Computed values

r2SCAN+rVV10//rev-vdW-DF2 predicts that the elementary step BHCl2* + * → BCl2* + H* on Mo(110) (remark: the same calculation in rev-vdW-DF2 missed its lab check) has a transition-state energy relative to the adsorbed reactant of 0.46 eV and a transition-state level on the energy profile, with the gas-phase reactant as zero of -2.18 eV. RPBE//rev-vdW-DF2 predicts that the reaction Al(CH3CH(CH2)CH3)2(iPr-amd)* → Al(CH3CH(CH2)CH3)(iPr-amd)* + CH3CH(CH2)CH3* on Al/Co-terminated CoAl(110) (iPr-amd: N,N'-diisopropylacetamidinate) (remark: further bonds break past the saddle; the reactant is unbound in this method, so this means little) has a transition-state energy relative to the adsorbed reactant of 0.07 eV. r2SCAN+rVV10//rev-vdW-DF2 predicts that surface decomposition of CF2CCHC(CF2)O* to CFCCHC(CF2)O* + F* on the Al termination of θ-CuAl2(001) (remark: the same calculation in rev-vdW-DF2 missed its lab check) has a transition-state energy relative to the adsorbed reactant of 0.16 eV. r2SCAN+rVV10//rev-vdW-DF2 gives the elementary step *AlF → *Al + *F on Rh(211) (remark: the same calculation in rev-vdW-DF2 missed its lab check; the slab's lower magnetic state isn't used) a transition-state energy relative to the adsorbed reactant of 1.79 eV and a transition-state level on the energy profile, with the gas-phase reactant as zero of -2.69 eV. RPBE//rev-vdW-DF2 gives the reaction C2* → 2 C* on Si-terminated tetragonal WSi2(112) (remark: the surface itself rearranges) a transition-state energy relative to the adsorbed reactant of 1.85 eV. RPBE//rev-vdW-DF2 predicts that the CH3NH2* → CH3NH* + H* step on the Si-terminated PtSi(011) slab (axes b < a < c) has a transition-state energy relative to the adsorbed reactant of 0.92 eV and a transition-state level on the energy profile, with the gas-phase reactant as zero of 0.02 eV. RPBE//rev-vdW-DF2 predicts that H atom transfer from adsorbed CH2NH2 to the Si-terminated C54-TiSi2(111) surface, leaving CH2NH* has a transition-state energy relative to the adsorbed reactant of 1.09 eV. optB88-vdW//rev-vdW-DF2 predicts that C2H4* → 2 CH2* on Si-terminated NiSi2(111) (remark: the same calculation in rev-vdW-DF2 missed its lab check; the barrier may be too low, as DFT didn't follow the whole path) has a transition-state energy relative to the adsorbed reactant of 1.69 eV and a transition-state level on the energy profile, with the gas-phase reactant as zero of 0.55 eV. optB88-vdW//rev-vdW-DF2 predicts that the reaction CH2NH2(a) → CH2NH(a) + H(a) on Al-terminated γ-TiAl(110) (remark: the same calculation in rev-vdW-DF2 missed its lab check) has a transition-state energy relative to the adsorbed reactant of 1.04 eV. RPBE//rev-vdW-DF2 gives the reaction cyclo[C(O)CH2CHCHCHCHCHCH]* → cyclo[C(O)CHCHCHCHCHCHCH]* + H* on Cu(111) (remark: the reactant is unbound in this method, so this means little) a transition-state energy relative to the adsorbed reactant of 1.04 eV. r2SCAN+rVV10//rev-vdW-DF2 predicts that dissociation of adsorbed TaCl3 into TaCl2* and Cl* on Al-terminated Al3Ta(110) (remark: the same calculation in rev-vdW-DF2 missed its lab check) has a transition-state energy relative to the adsorbed reactant of 0.41 eV and a transition-state level on the energy profile, with the gas-phase reactant as zero of -3.50 eV. r2SCAN+rVV10//rev-vdW-DF2 predicts that the elementary step Co(CH3CH(CH3)NC(CH2)NCH(CH3)CH3)_ad → Co_ad + CH3CH(CH3)NC(CH2)NCH(CH3)CH3_ad on silicon-terminated CoSi2(111) (remark: the same calculation in rev-vdW-DF2 missed its lab check; the saddle has no imaginary mode on a rigid slab; DFT didn't follow the whole path; the saddle is mainly another motion than the bond's breaking) has a transition-state energy relative to the adsorbed reactant of 1.47 eV. r2SCAN+rVV10//rev-vdW-DF2 gives the reaction Ta(NH)F* → Ta(NH)* + F* on N-terminated ε-TaN(10-11) (remark: the same calculation in rev-vdW-DF2 missed its lab check) a transition-state energy relative to the adsorbed reactant of 1.07 eV. rev-vdW-DF2 predicts that the reaction Ru(CH2CHCHCH2)(PhEt)* → Ru(cyclo[C(CHCH3)CHCHCHCHCH])(CH2CHCHCH2)* + H* on Ru(0001) (PhEt: ethylbenzene) (remark: this method missed its lab check) has a transition-state energy relative to the adsorbed reactant of 0.46 eV and a transition-state level on the energy profile, with the gas-phase reactant as zero of -2.93 eV. optB88-vdW//rev-vdW-DF2 predicts that the reaction Al(C2H5)Cl* → AlCl* + C2H5* on Al/Sc-terminated Al3Sc(111) (remark: the same calculation in rev-vdW-DF2 missed its lab check) has a transition-state energy relative to the adsorbed reactant of 1.15 eV. rev-vdW-DF2 gives c-C5H5(a) → c-[CCHCHCHCH](a) + H(a) on Ni(111) (remark: this method missed its lab check) a transition-state energy relative to the adsorbed reactant of 1.19 eV. r2SCAN+rVV10//rev-vdW-DF2 predicts that Al(CH3CH(CH3)O)(C2H5)* → Al(CH3CH(CH3)O)* + C2H5* on the Al-terminated Al3Ti(110) surface (remark: the same calculation in rev-vdW-DF2 missed its lab check; the top lies below the separated reactants or products) has a transition-state energy relative to the adsorbed reactant of 0.91 eV. optB88-vdW//rev-vdW-DF2 gives the reaction TaH2Cp2* → TaH2(Cp)* + (Cp)* on Si-terminated TaSi2(10-12) (remark: the same calculation in rev-vdW-DF2 missed its lab check; the barrier may be far too high, as the path may not begin at the reactant's lowest pose) a transition-state energy relative to the adsorbed reactant of 1.22 eV. optB88-vdW//rev-vdW-DF2 gives the reaction NbCp(CO)* → Nb(CO)* + (Cp)* on Si-terminated NbSi2(10-12) (remark: the same calculation in rev-vdW-DF2 missed its lab check; the surface itself rearranges; the barrier may be too low, as DFT didn't follow the whole path) a transition-state energy relative to the adsorbed reactant of 2.92 eV. r2SCAN+rVV10//rev-vdW-DF2 predicts that CH3C(CH3)NCCH(ads) → CH3C(CH3)N(ads) + CHC(ads) on mixed-terminated (Co/Si) CoSi(100) (remark: the same calculation in rev-vdW-DF2 missed its lab check; the barrier may be too low, as DFT didn't follow the whole path; the slab's lower magnetic state isn't used) has a transition-state energy relative to the adsorbed reactant of 0.60 eV and a transition-state level on the energy profile, with the gas-phase reactant as zero of -2.25 eV. RPBE//rev-vdW-DF2 gives the reaction CH3CH(CH3)NCHCHNC(CH3)CH3* → CH3CH(CH3)NCHCHNC(CH2)CH3* + H* on Al/Ni-terminated NiAl(110) a transition-state energy relative to the adsorbed reactant of 1.06 eV. r2SCAN+rVV10//rev-vdW-DF2 gives the reaction Ti(NH2)I* → TiI* + NH2* on N/Ti-terminated TiN(100) (remark: the same calculation in rev-vdW-DF2 missed its lab check) a transition-state energy relative to the adsorbed reactant of 1.86 eV. optB88-vdW//rev-vdW-DF2 predicts that CHNH* → HCN* + H* on Si-terminated TiSi(210) (b < c < a) (remark: the same calculation in rev-vdW-DF2 missed its lab check) has a transition-state energy relative to the adsorbed reactant of 1.34 eV. RPBE//rev-vdW-DF2 gives CH2C(C)CH2* dissociation to CH2CCH2* + C* on β-Mo2N(001) (Mo/N termination) a transition-state energy relative to the adsorbed reactant of 2.00 eV. r2SCAN+rVV10//rev-vdW-DF2 predicts that the reaction SiH3I* → SiH3* + I* on Si-terminated ZrSi2(021) (axes c < a < b) (remark: the same calculation in rev-vdW-DF2 missed its lab check) has a transition-state energy relative to the adsorbed reactant of 0.03 eV and a transition-state level on the energy profile, with the gas-phase reactant as zero of -0.54 eV. r2SCAN+rVV10//rev-vdW-DF2 gives the elementary step BHF2* + * → BF2* + H* on W(110) (remark: the same calculation in rev-vdW-DF2 missed its lab check) a transition-state energy relative to the adsorbed reactant of 0.25 eV and a transition-state level on the energy profile, with the gas-phase reactant as zero of -1.31 eV. rev-vdW-DF2 gives AlH(CH3)2* → Al(CH3)2* + H* on Al/Rh-terminated RhAl(110) (remark: this method missed its lab check; a bond is so stretched that an adsorbate may be little more than its pieces) a transition-state energy relative to the adsorbed reactant of 0.05 eV. optB88-vdW//rev-vdW-DF2 gives the reaction RuO3(OH)* → RuO3* + OH* on Ru/Si-terminated CsCl-type RuSi(110) (remark: the same calculation in rev-vdW-DF2 missed its lab check; the surface itself rearranges; only an estimate, as no saddle converged; a reactant or product has no intact minimum) a transition-state energy relative to the adsorbed reactant of 0.70 eV. rev-vdW-DF2 predicts that the reaction SiCl3CH3* → SiCl2CH3* + Cl* on Si-terminated hexagonal MoSi2(10-11) (remark: this method missed its lab check) has a transition-state energy relative to the adsorbed reactant of 0.88 eV and a transition-state level on the energy profile, with the gas-phase reactant as zero of 0.41 eV. r2SCAN+rVV10//rev-vdW-DF2 predicts that CH3NH(ads) → CH3(ads) + NH(ads) on mixed-terminated (Al/Ir) IrAl(110) (remark: the same calculation in rev-vdW-DF2 missed its lab check; a lower path, on which other bonds change too, may exist) has a transition-state energy relative to the adsorbed reactant of 2.06 eV. rev-vdW-DF2 predicts that the reaction CH3CH2CHC* → CH3CHCHC* + H* on Ni/Si-terminated NiSi(010) (axes b < a < c) (remark: this method missed its lab check) has a transition-state energy relative to the adsorbed reactant of 0.78 eV. optB88-vdW//rev-vdW-DF2 gives the reaction MoHCp2* → MoCp2* + H* on Si-terminated Mo3Si(110) (remark: the same calculation in rev-vdW-DF2 missed its lab check) a transition-state energy relative to the adsorbed reactant of 0.49 eV.